Cd₂Si₂PSbAs₂ (C2, No. 5) was studied in HSE, where its Γ-point frequency of the computational cell's topmost phonon branch equals 459.2 1/cm and its mixing enthalpy with respect to C2 Cd₂Si₂PAs₃ and C2 Cd₂Si₂PSb₃ equals 8.566 meV per atom. Within GGA-PBEsol, MgTe (Fm-3m) is found to have a Γ-point frequency of the computational cell's topmost phonon branch of 158.0 1/cm. LaIrGe (P4/nmm, No. 129) was studied in PET-OMat-S (machine-learned potential), where its Γ-point frequency of the computational cell's topmost phonon branch equals 209.6 1/cm. YIn₃O₆ (R3, No. 146) was studied in GGA-PBEsol, where its Γ-point frequency of the computational cell's topmost phonon branch equals 583.6 1/cm and its mixing enthalpy with respect to R3̄c In₂O₃ and R3̄c Y₂O₃ equals 14.60 meV per atom. Within GGA-PBEsol, ordered NiAl₁.₅In₀.₅ (Pn3̄m, No. 224) is found to have a Γ-point frequency of the computational cell's topmost phonon branch of 297.6 1/cm and a mixing enthalpy with respect to Fm3̄m NiIn₂ and Fm3̄m NiAl₂ of 55.91 meV per atom. Within GAM, HgZnSe2 (I-42d) is found to have a Γ-point frequency of the computational cell's topmost phonon branch of 174.7 1/cm. Within HSE, AcCuF₆ (C2/m, No. 12) (at 7.5 GPa) is found to have a Γ-point frequency of the computational cell's topmost phonon branch of 627.5 1/cm and a maximum atom-resolved spin moment of 1.314 Bohr magnetons. Within vdW-DF2, Sb₂SSe₂ (C2/m, No. 12) is found to have a Γ-point frequency of the computational cell's topmost phonon branch of 192.2 1/cm. Rb₂Na₂TiSe₄ (C222, No. 21) was studied in PET-MAD-S 1.6+D3(BJ) (machine-learned potential), where its Γ-point frequency of the computational cell's topmost phonon branch equals 346.7 1/cm. Na₆Al₂As₃P (Cm, No. 8) was studied in r²SCAN, where its Γ-point frequency of the computational cell's topmost phonon branch equals 386.1 1/cm and its mixing enthalpy with respect to Ibam Na₃AlAs₂ and Ibam Na₃AlP₂ equals 0.729 meV per atom. Within r²SCAN+D3(BJ)-ATM, AlInNb2O8 (P2) is found to have a Γ-point frequency of the computational cell's topmost phonon branch of 827.1 1/cm. Within PET-OMat-S (machine-learned potential), Cs₂NiF₅ (P4/mmm, No. 123) (-1.2% [001] uniaxial strain) is found to have a Γ-point frequency of the computational cell's topmost phonon branch of 543.3 1/cm. Pd₃Cd (R3̄m, No. 166) was studied in PET-MAD-S 1.6 (machine-learned potential), where its Γ-point frequency of the computational cell's topmost phonon branch equals 202.8 1/cm. La2In3AgS8 (Imm2) was studied in PET-OMAD-S (machine-learned potential), where its Γ-point frequency of the computational cell's topmost phonon branch equals 312.5 1/cm and its mixing enthalpy with respect to F4̄3m La₅AgS₈ and F4̄3m In₅AgS₈ equals 52.44 meV per atom. Within SOGGA, HgAlSI (P3m1, No. 156) is found to have a Γ-point frequency of the computational cell's topmost phonon branch of 447.2 1/cm. In₄BiSb₃ (P4̄3m, No. 215) was studied in PET-OMAD-S (machine-learned potential), where its Γ-point frequency of the computational cell's topmost phonon branch equals 171.4 1/cm and its mixing enthalpy with respect to F4̄3m InSb and F4̄3m InBi equals 3.623 meV per atom. In₂PbCl₆ (R3, No. 146) was studied in r²SCAN, where its Γ-point frequency of the computational cell's topmost phonon branch equals 276.9 1/cm. Within HSE, SbGa₃Se₄TeS (Cm, No. 8) is found to have a Γ-point frequency of the computational cell's topmost phonon branch of 328.9 1/cm. Within PET-OMAD-S (machine-learned potential), Cd₂RuZn₃ (R3̄m, No. 166) is found to have a Γ-point frequency of the computational cell's topmost phonon branch of 303.2 1/cm. Within r²SCAN, Rb₂Pb₂S₃ (C2/m, No. 12) is found to have a Γ-point frequency of the computational cell's topmost phonon branch of 262.8 1/cm. Within r²SCAN, BaAl2B2O7 (R32) is found to have a Γ-point frequency of the computational cell's topmost phonon branch of 1294 1/cm. MgCd2HgS2Se2 (Pm) was studied in r²SCAN, where its Γ-point frequency of the computational cell's topmost phonon branch equals 332.0 1/cm and its mixing enthalpy with respect to Pmm2 Cd₃HgS₂Se₂ and Pmm2 Mg₃HgS₂Se₂ equals 1.105 meV per atom. SrZrAs₂O₈ (C2/m, No. 12) was studied in r²SCAN, where its Γ-point frequency of the computational cell's topmost phonon branch equals 947.6 1/cm. Within GGA-PBEsol, ordered Hf₀.₅Zr₀.₅O₂ (I4₁/a, No. 88) is found to have a Γ-point frequency of the computational cell's topmost phonon branch of 699.5 1/cm and a mixing enthalpy with respect to P42/nmc HfO₂ and P42/nmc ZrO₂ of 0.761 meV per atom. Within r²SCAN, Ca₄MgZnO₆ (C2/m, No. 12) is found to have a Γ-point frequency of the computational cell's topmost phonon branch of 545.3 1/cm and a mixing enthalpy with respect to P3̄m1 Ca₂ZnO₃ and P3̄m1 Ca₂MgO₃ of -0.024 meV per atom. Within HSE, AlGa₂P₂Sb (Imm2, No. 44) is found to have a Γ-point frequency of the computational cell's topmost phonon branch of 412.6 1/cm. CaInAlCl4F2 (C2) was studied in HISS, where its Γ-point frequency of the computational cell's topmost phonon branch equals 688.8 1/cm and its mixing enthalpy with respect to P312 CaInAlF₆ and P312 CaInAlCl₆ equals -18.13 meV per atom. Within r²SCAN, VInF₃ (Pm3̄m, No. 221) ((111) in-plane biaxial strain of -2%) is found to have a Γ-point frequency of the computational cell's topmost phonon branch of 506.7 1/cm, a maximum atom-resolved spin moment of 2.402 Bohr magnetons, a strain energy per atom of 2.788 meV per atom and an average in-plane stress (tensile positive) of -1.547 GPa. PbFBr (P21/m) was studied in r²SCAN+rVV10, where its Γ-point frequency of the computational cell's topmost phonon branch equals 341.3 1/cm. Within rVV10, PbSnS₂ (Cm, No. 8) is found to have a Γ-point frequency of the computational cell's topmost phonon branch of 232.9 1/cm. Within HSE, Ba₂SrMn₂O₈ (R3̄m, No. 166) is found to have a Γ-point frequency of the computational cell's topmost phonon branch of 894.9 1/cm and a maximum atom-resolved spin moment of 1.621 Bohr magnetons. CsIO₃ (R3m, No. 160) was studied in GGA-PBEsol, where its Γ-point frequency of the computational cell's topmost phonon branch equals 762.7 1/cm.